First-principles data

Crystal & Space group & Theory & Remark & Mixing enthalpy with respect to I4/mcm AgIn$_{2}$ and I4/mcm AgSn$_{2}$ [meV/atom] \\
\hline
Ag2InSn3 & Fmm2 & HSE06 hybrid DFT & doubtful & -13.71 \\